r2SCAN-D4//ωB97X-D3(BJ) run on gas-phase dissociative ionization e⁻ + SiCl3(OSiMe3) → SiCl2(OSiMe3) + Cl⁺ + 2 e⁻ (remark: not checked against measurements) finished: minimum energy thermochemically required for the reaction at 0 K = 17.73 eV
r2SCAN-D4//ωB97X-D3(BJ) run on gas-phase dissociative ionization e⁻ + SnMe2F → SnMe2⁺ + F + 2 e⁻ (remark: not checked against measurements) finished: minimum energy thermochemically required for the reaction at 0 K = 11.77 eV
B2GP-PLYP-D3(BJ)//ωB97X-D3(BJ) run on dissociative attachment process e + FeBr(CO)₃ → Br⁻ + Fe(CO)₃ in the gas phase (remark: not checked against measurements; a ground state's spin is unsure; spin-contaminated) finished: minimum energy thermochemically required for the reaction at 0 K = -0.14 eV
ωB97M-V//ωB97X-D3(BJ) run on gas-phase dissociative ionization e⁻ + NEtMe → MeN=CH2⁺ + CH3 + 2 e⁻, parent molecule: ethylmethylaminyl radical (remark: not checked against measurements) finished: minimum energy thermochemically required for the reaction at 0 K = 10.02 eV